{"formula": "Cs2IrF2Br4", "sg": "No. 12", "case": "substitutional Bi impurity at the Ir site, 1 in 4", "xc": "PBEsol", "remark": "doubtful: the moment doesn't fit the electron count, so bands are partly filled on this k-mesh", "DOS near E_F (about ±0.4 eV) [states/eV per atom]": 0.456, "spin polarization around the Fermi energy [%]": -47.73, "total magnetic moment per cell [Bohr magnetons]": 3.862, "highest spin moment of any atom [Bohr magnetons]": 0.632}
{"formula": "zinc-blende aluminum nitride", "xc": "DD-r2SCANH", "calculated largest energy gap near the Fermi level [eV]": 5.592, "calculated highest occupied to lowest unoccupied eigenvalue gap [eV]": 5.592, "observed": "band gap = 5.34 eV (zinc blende, indirect)"}